Simulation summary

Compound & Symmetry & Method & Volume [Å³/atom] \\
\hline
N7TlY7 & P4/mmm, No. 123 & DFT-r2SCAN & 16.0 \\